Relaxed structures from a DFT study of Pt on Si's site at the 90° Shockley partial in Si (Fd-3m)

They can include metastable forms and reference structures, such as a clean host or a free molecule. Learned potentials proposed many of the starting structures, and made any amorphous part.

The defect in the dipole's cell (PtSi575), relaxed in r2SCAN:
576
Lattice="18.8433 -18.9121 -0.0004 21.0148 18.9121 -0.0003 0 0 15.3992" pbc="T T T"
Si 23.085 -12.99 0.045
Si 18.67 -12.199 0.043
Si 25.259 -12.157 0.034
Si 11.922 -9.847 0.037
Si 14.162 -9.047 0.003
Si 30.714 5.797 0.046
Si 26.221 9.046 0.012
Si 28.468 9.851 0.042
Si 15.18 12.168 0.044
Si 21.007 -16.15 0.112
Si 16.553 -15.345 0.103
Si 16.453 -12.985 0.053
Si 7.456 -6.661 0.069
Si 9.691 -5.791 0.057
Si 9.687 -3.375 0.075
Si 31.779 -2.886 0.132
Si 5.06 -2.752 0.123
Si 35.358 2.758 0.115
Si 8.649 2.897 0.129
Si 30.726 3.381 0.067
Si 4.34 3.57 0.106
Si 32.944 6.666 0.054
Si 21.755 12.177 0.1
Si 17.354 12.999 0.061
Si 23.959 12.988 0.074
Si 17.247 15.353 0.116
Si 23.864 15.351 0.114
Si 19.427 16.147 0.142
Si 37.947 -0.401 0.218
Si 2.478 0.403 0.209
Si 4.735 -0.394 0.271
Si 35.688 0.401 0.273
Si 31.334 -0.608 0.536
Si 9.089 0.617 0.537
Si 29.063 -0.618 1.419
Si 11.36 0.628 1.422
Si 15.74 -0.401 1.683
Si 22.415 -0.39 1.74
Si 18.003 0.384 1.741
Si 24.679 0.4 1.68
Si 26.373 -5.925 1.837
Si 26.434 -3.587 1.795
Si 13.144 -3.475 1.823
Si 19.9 -3.543 1.819
Si 28.648 -2.9 1.781
Si 15.445 -2.745 1.814
Si 22.137 -2.738 1.806
Si 18.281 2.729 1.8
Si 24.973 2.746 1.803
Si 11.78 2.91 1.78
Si 20.517 3.52 1.803
Si 27.272 3.481 1.815
Si 13.995 3.595 1.794
Si 14.06 5.934 1.834
Si 20.632 5.869 1.831
Si 22.885 6.578 1.784
Si 15.29 -9.836 1.931
Si 21.949 -9.842 1.915
Si 28.53 -9.797 1.86
Si 17.524 -9.054 1.917
Si 24.146 -9.037 1.903
Si 30.744 -6.787 1.858
Si 17.558 -6.691 1.873
Si 24.167 -6.694 1.86
Si 13.078 -5.855 1.881
Si 19.792 -5.901 1.862
Si 27.332 5.861 1.871
Si 16.269 6.7 1.853
Si 9.692 6.799 1.856
Si 22.827 8.882 1.874
Si 16.313 9.042 1.912
Si 11.916 9.809 1.861
Si 25.05 9.813 1.947
Si 18.526 9.854 1.907
Si 17.693 -16.136 2.035
Si 19.891 -15.345 2.026
Si 13.088 -13.014 1.985
Si 19.786 -12.99 1.974
Si 15.315 -12.206 1.972
Si 21.985 -12.196 1.964
Si 10.803 -9.025 1.962
Si 10.819 -6.621 1.966
Si 32.923 -5.981 1.971
Si 6.285 -5.903 2
Si 32.861 -3.65 2.045
Si 6.231 -3.524 2.034
Si 34.99 -2.757 2.048
Si 8.454 -2.655 2.036
Si 31.957 2.659 2.03
Si 5.439 2.771 2.041
Si 34.178 3.525 2.025
Si 7.569 3.662 2.04
Si 7.512 5.993 1.966
Si 29.59 6.629 1.958
Si 29.596 9.034 1.962
Si 18.458 12.206 1.982
Si 25.064 12.193 2.001
Si 22.729 16.152 2.047
Si 1.405 -0.398 2.128
Si 39.015 0.417 2.129
Si 20.667 12.953 2.063
Si 20.544 15.332 2.066
Si 34.619 -0.41 2.22
Si 5.803 0.423 2.218
Si 8.082 -0.314 2.396
Si 32.338 0.322 2.395
Si 12.373 -0.305 3.416
Si 28.049 0.313 3.414
Si 25.755 -0.399 3.581
Si 14.668 0.405 3.583
Si 29.653 -3.747 3.732
Si 16.55 -3.54 3.745
Si 23.204 -3.531 3.736
Si 18.812 -2.753 3.74
Si 25.426 -2.742 3.712
Si 12.02 -2.647 3.74
Si 19.082 -0.403 3.674
Si 21.338 0.404 3.672
Si 15.003 2.749 3.71
Si 28.397 2.656 3.734
Si 21.609 2.755 3.732
Si 17.227 3.538 3.729
Si 23.869 3.548 3.736
Si 10.777 3.759 3.731
Pt 21.867 9.953 3.717
Si 18.638 -9.84 3.847
Si 25.231 -9.824 3.832
Si 20.854 -9.048 3.835
Si 27.43 -9.049 3.787
Si 14.194 -6.666 3.809
Si 20.885 -6.69 3.791
Si 27.43 -6.729 3.767
Si 29.649 -6.052 3.77
Si 16.45 -5.902 3.793
Si 23.101 -5.887 3.78
Si 17.34 5.898 3.767
Si 23.961 5.912 3.767
Si 10.787 6.064 3.768
Si 13.008 6.741 3.764
Si 19.565 6.703 3.756
Si 26.215 6.676 3.799
Si 13.021 9.061 3.786
Si 19.709 9.059 3.792
Si 26.228 9.057 3.845
Si 15.223 9.837 3.832
Si 16.454 -12.985 3.903
Si 23.085 -12.989 3.895
Si 18.67 -12.199 3.893
Si 25.259 -12.157 3.884
Si 11.922 -9.847 3.885
Si 14.163 -9.047 3.852
Si 7.462 -6.657 3.911
Si 9.696 -5.788 3.902
Si 9.69 -3.372 3.922
Si 30.726 3.382 3.917
Si 30.713 5.798 3.896
Si 32.944 6.667 3.903
Si 28.473 9.857 3.884
Si 15.179 12.171 3.89
Si 17.351 13.005 3.908
Si 23.954 13.014 3.939
Si 21.006 -16.146 3.959
Si 16.553 -15.344 3.952
Si 31.779 -2.886 3.981
Si 5.066 -2.741 3.973
Si 35.356 2.763 3.965
Si 8.65 2.898 3.977
Si 4.34 3.571 3.955
Si 17.245 15.359 3.965
Si 23.866 15.375 3.966
Si 19.419 16.172 3.981
Si 4.737 -0.386 4.121
Si 37.943 -0.383 4.06
Si 2.479 0.41 4.056
Si 35.685 0.408 4.121
Si 21.727 12.25 4.102
Si 31.335 -0.608 4.385
Si 9.09 0.619 4.384
Si 29.064 -0.618 5.269
Si 11.362 0.63 5.271
Si 15.744 -0.395 5.533
Si 24.677 0.404 5.529
Si 26.435 -3.587 5.645
Si 28.649 -2.9 5.631
Si 22.415 -0.388 5.59
Si 18.007 0.396 5.592
Si 11.782 2.913 5.629
Si 13.999 3.6 5.643
Si 28.532 -9.798 5.708
Si 30.745 -6.787 5.707
Si 17.558 -6.691 5.723
Si 24.167 -6.694 5.709
Si 13.08 -5.853 5.729
Si 19.792 -5.901 5.712
Si 26.374 -5.926 5.687
Si 13.145 -3.473 5.672
Si 19.9 -3.542 5.669
Si 15.447 -2.741 5.663
Si 22.137 -2.737 5.657
Si 18.289 2.746 5.652
Si 24.972 2.75 5.653
Si 27.272 3.484 5.665
Si 20.523 3.556 5.657
Si 14.07 5.94 5.681
Si 20.632 5.918 5.691
Si 27.331 5.866 5.718
Si 16.281 6.711 5.698
Si 9.692 6.798 5.704
Si 22.834 6.78 5.658
Si 16.341 9.055 5.731
Si 22.818 9.179 5.708
Si 11.917 9.809 5.707
Si 18.565 9.866 5.723
Si 13.087 -13.012 5.834
Si 19.786 -12.99 5.824
Si 15.315 -12.206 5.822
Si 21.985 -12.196 5.813
Si 15.291 -9.836 5.781
Si 21.949 -9.843 5.765
Si 17.524 -9.053 5.767
Si 10.804 -9.024 5.81
Si 24.147 -9.038 5.752
Si 10.82 -6.619 5.814
Si 32.923 -5.981 5.819
Si 6.32 -5.876 5.847
Si 7.512 5.993 5.814
Si 29.59 6.631 5.807
Si 29.596 9.036 5.807
Si 25.096 9.877 5.76
Si 18.456 12.221 5.826
Si 25.108 12.243 5.841
Si 17.692 -16.135 5.886
Si 19.891 -15.345 5.877
Si 32.861 -3.649 5.894
Si 6.244 -3.505 5.883
Si 34.988 -2.753 5.898
Si 8.465 -2.644 5.885
Si 31.957 2.661 5.88
Si 5.439 2.773 5.891
Si 34.176 3.529 5.875
Si 7.569 3.662 5.89
Si 20.613 13.115 5.93
Si 20.515 15.442 5.934
Si 22.732 16.174 5.901
Si 1.411 -0.382 5.98
Si 39.011 0.418 5.983
Si 34.621 -0.406 6.07
Si 5.806 0.427 6.069
Si 8.086 -0.306 6.246
Si 32.339 0.323 6.245
Si 12.374 -0.303 7.266
Si 28.049 0.314 7.262
Si 25.755 -0.397 7.428
Si 14.669 0.407 7.433
Si 19.083 -0.399 7.522
Si 21.339 0.411 7.519
Si 27.431 -9.051 7.634
Si 20.885 -6.69 7.641
Si 27.431 -6.732 7.615
Si 29.65 -6.053 7.619
Si 16.45 -5.901 7.642
Si 23.101 -5.888 7.629
Si 29.654 -3.748 7.581
Si 16.55 -3.538 7.594
Si 23.204 -3.531 7.585
Si 18.813 -2.75 7.589
Si 25.427 -2.741 7.561
Si 12.023 -2.645 7.59
Si 28.397 2.657 7.582
Si 15.001 2.751 7.56
Si 21.608 2.765 7.578
Si 17.224 3.542 7.581
Si 23.86 3.575 7.566
Si 10.778 3.759 7.58
Si 17.333 5.9 7.623
Si 23.95 5.955 7.594
Si 10.789 6.065 7.616
Si 13.01 6.742 7.611
Si 19.545 6.709 7.625
Si 26.212 6.688 7.64
Si 13.029 9.062 7.626
Si 23.085 -12.988 7.745
Si 18.671 -12.198 7.743
Si 25.259 -12.157 7.733
Si 11.923 -9.846 7.734
Si 18.638 -9.839 7.698
Si 25.232 -9.824 7.681
Si 14.164 -9.046 7.701
Si 20.854 -9.048 7.685
Si 14.194 -6.666 7.659
Si 30.714 5.799 7.744
Si 19.581 9.069 7.68
Si 26.228 9.067 7.69
Si 15.234 9.837 7.666
Si 21.784 9.888 7.699
Si 28.477 9.864 7.727
Si 15.176 12.17 7.74
Si 21.006 -16.143 7.812
Si 16.553 -15.343 7.804
Si 16.454 -12.984 7.754
Si 7.472 -6.65 7.763
Si 9.703 -5.785 7.753
Si 9.693 -3.368 7.773
Si 31.78 -2.887 7.831
Si 5.067 -2.74 7.823
Si 35.353 2.77 7.816
Si 8.65 2.9 7.827
Si 30.726 3.383 7.767
Si 4.341 3.572 7.806
Si 32.945 6.668 7.753
Si 21.748 12.246 7.796
Si 17.345 13.006 7.754
Si 23.967 13.014 7.775
Si 17.242 15.361 7.814
Si 23.87 15.373 7.815
Si 37.933 -0.358 7.926
Si 2.482 0.414 7.911
Si 19.402 16.21 7.856
Si 4.739 -0.384 7.972
Si 35.676 0.418 7.975
Si 31.336 -0.608 8.234
Si 9.091 0.622 8.236
Si 29.065 -0.619 9.116
Si 11.361 0.629 9.121
Si 15.743 -0.395 9.383
Si 22.416 -0.385 9.437
Si 18.006 0.395 9.441
Si 24.676 0.414 9.369
Si 26.375 -5.929 9.535
Si 26.437 -3.592 9.491
Si 13.146 -3.472 9.523
Si 19.9 -3.541 9.517
Si 28.65 -2.901 9.48
Si 15.447 -2.741 9.513
Si 22.137 -2.735 9.504
Si 18.287 2.744 9.502
Si 24.966 2.766 9.488
Si 11.779 2.911 9.479
Si 27.27 3.488 9.51
Si 13.994 3.597 9.493
Si 20.523 3.552 9.509
Si 14.059 5.935 9.533
Si 20.631 5.912 9.546
Si 22.86 6.711 9.545
Si 15.289 -9.835 9.632
Si 21.951 -9.842 9.615
Si 28.534 -9.798 9.555
Si 17.523 -9.053 9.617
Si 24.149 -9.038 9.602
Si 30.744 -6.788 9.557
Si 17.557 -6.69 9.573
Si 24.168 -6.695 9.558
Si 13.081 -5.853 9.58
Si 19.792 -5.9 9.561
Si 27.329 5.87 9.564
Si 16.264 6.705 9.552
Si 9.693 6.798 9.553
Si 16.289 9.049 9.6
Si 22.897 9.073 9.611
Si 11.921 9.808 9.552
Si 18.481 9.859 9.609
Si 25.125 9.855 9.631
Si 17.694 -16.129 9.741
Si 19.893 -15.341 9.729
Si 13.088 -13.011 9.686
Si 19.787 -12.987 9.675
Si 15.316 -12.206 9.672
Si 21.986 -12.195 9.664
Si 10.804 -9.022 9.658
Si 10.823 -6.618 9.665
Si 32.921 -5.983 9.67
Si 6.316 -5.882 9.695
Si 32.858 -3.651 9.745
Si 6.243 -3.509 9.733
Si 34.985 -2.756 9.748
Si 8.464 -2.646 9.736
Si 31.958 2.66 9.729
Si 5.439 2.772 9.742
Si 34.177 3.53 9.728
Si 7.569 3.663 9.74
Si 7.513 5.994 9.664
Si 29.589 6.633 9.654
Si 29.597 9.037 9.655
Si 18.443 12.214 9.675
Si 25.104 12.227 9.688
Si 20.635 13.021 9.724
Si 22.729 16.162 9.748
Si 1.408 -0.39 9.829
Si 39.016 0.427 9.84
Si 20.529 15.376 9.755
Si 34.617 -0.408 9.922
Si 5.806 0.426 9.92
Si 8.086 -0.308 10.095
Si 32.337 0.323 10.096
Si 12.373 -0.304 11.116
Si 28.051 0.313 11.108
Si 25.758 -0.402 11.264
Si 14.667 0.405 11.283
Si 29.653 -3.748 11.433
Si 16.55 -3.539 11.444
Si 23.204 -3.532 11.431
Si 18.812 -2.752 11.438
Si 25.428 -2.744 11.402
Si 12.022 -2.646 11.44
Si 19.082 -0.402 11.372
Si 21.339 0.405 11.368
Si 14.999 2.748 11.41
Si 28.398 2.657 11.427
Si 21.609 2.756 11.428
Si 17.221 3.537 11.431
Si 23.87 3.545 11.427
Si 10.775 3.757 11.431
Si 18.637 -9.839 11.547
Si 25.235 -9.824 11.532
Si 27.435 -9.05 11.485
Si 20.854 -9.048 11.534
Si 14.193 -6.666 11.51
Si 20.885 -6.69 11.49
Si 27.431 -6.73 11.466
Si 29.65 -6.054 11.471
Si 16.449 -5.902 11.493
Si 23.101 -5.889 11.477
Si 17.326 5.894 11.472
Si 23.969 5.909 11.462
Si 10.783 6.062 11.467
Si 13.002 6.739 11.463
Si 19.54 6.698 11.478
Si 26.222 6.677 11.497
Si 13.007 9.06 11.485
Si 19.573 9.057 11.525
Si 26.252 9.058 11.549
Si 15.202 9.835 11.53
Si 21.784 9.853 11.54
Si 16.453 -12.984 11.605
Si 23.086 -12.989 11.595
Si 18.67 -12.199 11.594
Si 25.26 -12.157 11.584
Si 11.918 -9.846 11.586
Si 14.16 -9.046 11.552
Si 7.47 -6.653 11.613
Si 9.7 -5.786 11.604
Si 9.692 -3.37 11.624
Si 30.726 3.383 11.614
Si 30.714 5.799 11.592
Si 32.944 6.668 11.603
Si 28.489 9.86 11.584
Si 15.173 12.169 11.592
Si 21.752 12.213 11.632
Si 17.345 13.004 11.608
Si 23.966 13.001 11.621
Si 21.007 -16.148 11.662
Si 16.553 -15.343 11.656
Si 31.779 -2.888 11.683
Si 5.064 -2.746 11.672
Si 35.357 2.761 11.665
Si 8.648 2.898 11.677
Si 4.341 3.571 11.657
Si 17.243 15.357 11.664
Si 23.867 15.361 11.662
Si 19.418 16.165 11.689
Si 4.737 -0.39 11.821
Si 37.943 -0.389 11.766
Si 2.48 0.407 11.76
Si 35.685 0.405 11.823
Si 31.334 -0.608 12.086
Si 9.089 0.619 12.086
Si 29.062 -0.617 12.967
Si 11.359 0.628 12.971
Si 15.742 -0.398 13.232
Si 24.684 0.383 13.214
Si 26.433 -3.585 13.342
Si 28.648 -2.9 13.33
Si 22.417 -0.395 13.284
Si 18.005 0.39 13.291
Si 24.984 2.72 13.331
Si 11.777 2.909 13.33
Si 13.992 3.594 13.343
Si 28.531 -9.798 13.411
Si 30.745 -6.788 13.409
Si 17.557 -6.691 13.422
Si 24.167 -6.694 13.408
Si 13.078 -5.854 13.431
Si 19.792 -5.902 13.41
Si 26.373 -5.924 13.385
Si 13.144 -3.474 13.373
Si 19.9 -3.544 13.367
Si 15.446 -2.743 13.363
Si 22.138 -2.741 13.353
Si 18.285 2.739 13.351
Si 20.522 3.541 13.358
Si 27.276 3.478 13.36
Si 14.055 5.932 13.383
Si 20.631 5.9 13.394
Si 27.339 5.86 13.415
Si 16.26 6.7 13.402
Si 22.865 6.686 13.394
Si 9.691 6.798 13.405
Si 16.284 9.044 13.448
Si 22.899 9.05 13.446
Si 11.916 9.808 13.413
Si 13.087 -13.014 13.535
Si 19.786 -12.991 13.524
Si 15.314 -12.205 13.522
Si 21.985 -12.197 13.513
Si 15.289 -9.835 13.481
Si 21.95 -9.843 13.464
Si 17.523 -9.053 13.467
Si 10.802 -9.024 13.515
Si 24.148 -9.038 13.451
Si 10.818 -6.62 13.518
Si 32.924 -5.983 13.523
Si 6.31 -5.888 13.546
Si 7.511 5.993 13.515
Si 29.594 6.629 13.505
Si 29.595 9.033 13.515
Si 25.123 9.843 13.479
Si 18.477 9.85 13.453
Si 18.445 12.205 13.526
Si 25.099 12.215 13.538
Si 17.693 -16.142 13.589
Si 19.891 -15.347 13.578
Si 32.862 -3.65 13.596
Si 6.239 -3.515 13.583
Si 34.99 -2.758 13.6
Si 8.461 -2.649 13.586
Si 31.957 2.66 13.579
Si 5.439 2.77 13.592
Si 34.178 3.525 13.576
Si 7.569 3.661 13.591
Si 20.644 12.99 13.575
Si 20.535 15.35 13.604
Si 22.729 16.15 13.597
Si 1.408 -0.4 13.678
Si 39.014 0.409 13.685
Si 34.62 -0.411 13.771
Si 5.804 0.422 13.77
Si 8.084 -0.311 13.946
Si 32.338 0.322 13.945
Si 12.37 -0.307 14.966
Si 28.049 0.313 14.962
Si 25.755 -0.399 15.127
Si 14.665 0.402 15.133
Si 19.081 -0.407 15.221
Si 21.339 0.394 15.216
Si 27.429 -9.049 15.337
Si 20.885 -6.69 15.34
Si 27.429 -6.728 15.316
Si 29.648 -6.052 15.321
Si 16.449 -5.903 15.342
Si 23.101 -5.888 15.328
Si 29.653 -3.746 15.282
Si 16.549 -3.541 15.294
Si 23.204 -3.531 15.284
Si 18.812 -2.756 15.288
Si 25.426 -2.742 15.26
Si 12.018 -2.649 15.291
Si 14.997 2.745 15.259
Si 21.611 2.74 15.273
Si 28.397 2.655 15.282
Si 17.219 3.531 15.28
Si 23.883 3.494 15.256
Si 10.776 3.757 15.281
Si 23.994 5.837 15.273
Si 17.324 5.887 15.319
Si 10.785 6.063 15.318
Si 13.005 6.739 15.314
Si 19.538 6.684 15.324
Si 26.222 6.663 15.343
Si 13.019 9.059 15.341
Si 18.637 -9.84 15.396
Si 25.231 -9.824 15.382
Si 20.854 -9.048 15.384
Si 14.193 -6.667 15.36
Si 19.574 9.043 15.361
Si 15.222 9.834 15.388
Si 21.789 9.814 15.38
